First-principles data

The (11-20) facet of ordered AlP0.5As0.5 (R3m, No. 160) (t_film = 7.9 Å) was studied in DFT-LDA (remark: doubtful: it includes the strain energy of another functional's geometry), where its surface energy γ equals 1.02 J/m2.
Within GGA-PBE, the (10-10) facet of ordered Ga0.5In0.5N (R-3m, No. 166) (t_film = 5.4 Å) (remark: doubtful: it includes the strain energy of another functional's geometry) is found to have a surface energy γ of 1.07 J/m2.
Within GGA-PBE, the (001) facet of ordered Ge0.5Si0.5O2 (P2/c, No. 13) (t_film = 7.0 Å) is found to have a surface energy γ of 1.32 J/m2.
Within GGA-PBE, the (11-20) facet of AgAl2Cu (P-6m2, No. 187) (t_film = 5.7 Å) (remark: doubtful: it includes the strain energy of another functional's geometry) is found to have a surface energy γ of 0.93 J/m2.
The (100) facet of MoSi2Ti (Pmn2_1, No. 31) (t_film = 4.0 Å) was studied in GGA-PBE, where its surface energy γ equals 1.92 J/m2.
Within MACE-MPA-0 (machine-learned potential), the (10-10) surface of LaPtIn (P-62m) (13.2 Å film) is found to have a surface energy γ of 0.96 J/m2.
Within GGA-PBE, the (001) surface of Co2Cu2Al (I4/mmm) (7.3 Å film) is found to have a surface energy γ of 1.53 J/m2.
The (110) facet of ordered PbS0.25Se0.75 (P4/mmm, No. 123) (t_film = 15.1 Å) was studied in GGA-PBE (remark: doubtful: it includes the strain energy of another functional's geometry), where its surface energy γ equals 0.24 J/m2.
The (11-20) facet of LiSbZn (P6_3mc, No. 186) (t_film = 4.3 Å) was studied in GGA-PBEsol (remark: doubtful: it includes the strain energy of another functional's geometry), where its surface energy γ equals 0.60 J/m2.
Within PET-OMAD-S (machine-learned potential), the (111) facet of L12 Al3Hf (t_film = 11.7 Å) is found to have a surface energy γ of 1.22 J/m2.
Within GGA-PBEsol, the (10-11) facet of rhombohedral Bi (R-3m, No. 166) (t_film = 7.4 Å) is found to have a surface energy γ of 0.32 J/m2. Experimentally, Bi (phase not stated) has a mean surface energy of 0.55 J/m² (523 K).
The (100) facet of tetragonal O2Zr (t_film = 9.0 Å) was studied in SevenNet-l3i5+D3(BJ) (machine-learned potential), where its surface energy γ equals 1.68 J/m2. Measurements on O2Zr (tetragonal, P42/nmc) find a mean surface energy of 0.9 J/m² (powder, nanostructure, surface enthalpy, nanocrystalline, area from XRD crystallite size, oxide melt solution calorimetry).
Within PET-OMat-S (machine-learned potential), the (111) surface of Cd (Fm-3m) (12.6 Å film) is found to have a surface energy γ of 0.32 J/m2. In the lab, Cd (phase not stated) shows a mean surface energy of 0.67 J/m² (573 K).
The (10-10) facet of Ba2NbS6Ti (P-3m1, No. 164) (t_film = 17.5 Å) was studied in GGA-PBE (remark: doubtful: it includes the strain energy of another functional's geometry), where its surface energy γ equals 0.21 J/m2.
Within MACE-MPA-0 (machine-learned potential), the (010) facet of Al3CoTaTi (Amm2, No. 38) (t_film = 5.5 Å) is found to have a surface energy γ of 1.91 J/m2.
Within DFT-LDA, the (001) facet of pyrite-type P2Pt (t_film = 5.7 Å) (remark: doubtful: it includes the strain energy of another functional's geometry) is found to have a surface energy γ of 1.64 J/m2.
Within r²SCAN, the (001) facet of Cu (t_film = 9.1 Å) is found to have a surface energy γ of 1.69 J/m2. In the lab, Cu (Fm-3m) shows a mean surface energy of 1.78 J/m².
The (100) surface of Cu2Sb-type MnAlGe (P4/nmm) (7.7 Å film) was studied in GGA-PBEsol, where its surface energy γ equals 1.67 J/m2.
The (001) facet of NaCl-type ClCs (t_film = 7.1 Å) was studied in rVV10 (remark: doubtful: it includes the strain energy of another functional's geometry), where its surface energy γ equals 0.17 J/m2.
The (110) facet of CCr2NNb2 (P4mm, No. 99) (t_film = 6.4 Å) was studied in GGA-PBE (remark: doubtful: it includes the strain energy of another functional's geometry), where its surface energy γ equals 1.90 J/m2.
The (100) facet of FeB-type SiTi (Pnma, No. 62) (t_film = 9.7 Å) was studied in r²SCAN, where its surface energy γ equals 2.47 J/m2.
The (100) surface of bridgmanite (MgSiO3) (Pnma) (7.4 Å film) was studied in PET-MAD-S 1.6 (machine-learned potential), where its surface energy γ equals 1.59 J/m2.
The (010) facet of Cs2HfS3 (P2_1/m, No. 11) (t_film = 7.7 Å) was studied in GGA-PBEsol, where its surface energy γ equals 0.17 J/m2.
The (010) surface of MgCuAl2 (Cmcm) (4.6 Å film) was studied in GGA-PBEsol, where its surface energy γ equals 1.16 J/m2.
The (100) surface of Ta3B2 (P4/mbm) (12.4 Å film) was studied in r²SCAN (remark: doubtful: it includes the strain energy of another functional's geometry), where its surface energy γ equals 3.49 J/m2.
Within PBEsol+U, the (100) facet of Cl3CrCs (C2/m, No. 12) (t_film = 18.6 Å) (remark: not the ground state; doubtful: it includes the strain energy of another functional's geometry) is found to have a surface energy γ of 0.11 J/m2.
Within SevenNet-0 (machine-learned potential), the (010) facet of BaCuO3Sr (Imm2, No. 44) (t_film = 8.0 Å) is found to have a surface energy γ of 0.61 J/m2.
The (11-20) facet of CuPt-ordered Ga0.5Al0.5As (t_film = 10.0 Å) was studied in DFT-LDA, where its surface energy γ equals 0.86 J/m2.
The (010) facet of beta-Ga2Se3 (t_film = 17.5 Å) was studied in GGA-PBEsol, where its surface energy γ equals 0.41 J/m2.
Within r²SCAN, the (11-20) facet of CHfNTi (R3m, No. 160) (t_film = 4.7 Å) (remark: doubtful: it includes the strain energy of another functional's geometry) is found to have a surface energy γ of 3.50 J/m2.
The (110) facet of ordered In0.5Ga0.5Se (P4/mmm, No. 123) (t_film = 8.5 Å) was studied in GGA-PBEsol, where its surface energy γ equals 0.33 J/m2.
Within GGA-PBEsol, the (110) surface of PbBi (P4/mmm) (7.3 Å film) is found to have a surface energy γ of 0.45 J/m2.